tetragonal BaCu2O3 (space group I41/amd); r²SCAN; magnetic moment 0.0 μB per atom